Within HISS, a C dangling bond (backed by three Si, a C adatom over a second-layer C) with added H near the interface of nitrided SiO2 on the polar faces of 4H-SiC (0.4 Å into the amorphous SiO2 from interface 1, the Si face, (0001), of 4H-SiC against nitrided SiO2) (remark: one site in one model; a lower structure may be missing; a nearby site is lower; a lower state of another sort isn't counted; the same calculation in HSE06 missed its lab check) is found to have an energy required to remove the bound H as a free atom when the Fermi level lies at the 4H-SiC valence band maximum (VBM) of 2.63 eV.
Within r2SCAN+rVV10, the band of the antisymmetric C-H stretch of CH3 bonded to N (the higher in wavenumber of 2 such; 5 modes per cell) at the reacting site after the step O-H* + HfCp(NMe2)3 → O-Hf(NMe2)3* + CpH on hydroxylated α-cristobalite SiO₂(101) (single silanols, 4.9 OH/nm²) (1.6 nm² cell) (remark: the product may have lower forms) is found to have an average length of the stretching bonds of 1.094 Å and an axial component of the bond's Cartesian interatomic force constant of 29.4 eV/Å².
N₂O* → N₂* + O* on Cp-precovered Ir(111) (1.9 Cp/nm²) (1.61 nm² cell) was studied in harmonic transition-state theory on RPBE//rev-vdW-DF2 (remark: the layer rearranges into a lower form than its reference; the layer has a lower arrangement that the search missed; counts from the reactant's rearranged layer; the top may be too high, as its layer is in a higher form than the reactant's; the reactant is unbound in this method, so this means little), where its decadic logarithm of the forward rate coefficient in s⁻¹ at 200 °C equals 13.0, its decadic logarithm of the forward rate coefficient in s⁻¹ at 300 °C equals 13.1 and its decadic logarithm of the forward rate coefficient in s⁻¹ at 400 °C equals 13.1.
Within r2SCAN on HSE06 geometries, hafnium-site tantalum complexed with nitrogen in an interstitial position in baddeleyite-type HfO₂ (charge -3, spin 1/2, about C1 symmetry, nucleus: N with 1 Ta at 2.10 Å, 3 Hf at 2.12 to 2.23 Å and 1 O at 2.38 Å, part of the defect, 2.1 Å from the atom with the most spin) (remark: the sign means little, as η is near 1) is found to have an e²Qq/h (¹⁴N) of -0.63 MHz.
Within dielectric-dependent r2SCAN hybrid on r2SCAN geometries, interstitial Be at the perfect screw dislocation in Si in Fd-3m (Burgers vector 1/2⟨110⟩, line along ⟨110⟩, core structure: glide set, reconstructed with a double period, one defect per 15.4 Å of line) (remark: the same calculation in r2SCAN missed its lab check; the clean core has a lower form, which was corrected for) is found to have a defect–dislocation binding energy at midgap EF, q = 0 at the core and q = +1 in the bulk, positive for attraction of 1.02 eV.
Within rev-vdW-DF2, H in a subsurface interstitial site of stepped Rh(211) (the most weakly bound atom of an adsorbed layer of 9.9 H atoms/nm² (7 per cell), with the others left on the surface, most stable site up to 2.15 Å deep) (remark: this method missed its lab check on pure metals) is found to have an energy relative to the H adatom of 0.61 eV.
A C atom (in C4H13N2Si; bonded to 3 H and N; C-N 1.45 Å; one of 2 alike) of reacted SiH(NMe2)3 (split into C4H13N2Si (on Ga and N) and C2H6N (on Ga)) on bare GaN(10-10) (coverage 1.01 per nm²) was studied in HSE06 ΔSCF on r2SCAN+rVV10 geometries (remark: not checked against measurements; other products may be lower), where its C 1s binding energy shift with respect to C bound to 3 H and one N in gaseous tris(dimethylamino)silane equals -0.45 eV.
Within BEEF-vdW on rev-vdW-DF2 geometries, an ordered monolayer of the sulfonic acid C6H6O3S (R-SO3H → RSO3* + ½ H2, R = phenyl) on bare Cu(100) substrate (4.51 molecules per nm², 2 per cell) (remark: not checked against measurements) is found to have a monolayer formation energy per molecule from the uncoated substrate and the vapor (negative values favorable) of -1.21 eV and a φ (uncoated substrate) of 4.73 eV.
Within r2SCAN meta-GGA, silicon-site arsenic complexed with carbon-site chlorine in 4H-SiC (4H polytype, charge +2, on the Si site with 4 C at 1.89 to 1.90 Å and the C site with 4 Si at 1.89 Å, atom: Cl with 3 Si at 2.23 to 2.28 Å and 1 As at 2.76 Å, part of the defect) is found to have a ground-state partial charge on chlorine from Bader analysis of -0.89 e.
the reaction Al(CH3)2* + RuF5* → Al(CH3)2F* + RuF4* on Al/Ru-terminated RuAl(110) was studied in optB88-vdW//rev-vdW-DF2 (remark: this method puts whole depositions too far uphill), where its reaction energy relative to isolated adsorbed species, without coadsorbate interactions equals -1.66 eV.
an individual Ni atom on the (10-10) surface of Ru was studied in transition-state theory on r2SCAN+rVV10 with PBEsol's prefactor (remark: this method missed its lab check on barriers; the slab's magnetism may be an artefact), where its Γ_hop per path in the easiest direction at 25 °C equals 810000 s⁻¹, its Γ_hop per path in the easiest direction at 100 °C equals 1.8e+07 s⁻¹, its Γ_hop per path in the easiest direction at 250 °C equals 6.4e+08 s⁻¹ and its Γ_hop per path in the easiest direction at 400 °C equals 4.6e+09 s⁻¹.
NH2 adsorbed on Mo(321) precovered with 1.2 C6H6 per nm² (1.67 nm² cell) was studied in rev-vdW-DF2 (remark: this method missed its lab check on clean surfaces; the clean surface's cell may differ in width), where its weakening of adsorption relative to the clean surface (positive if weaker) equals 0.03 eV.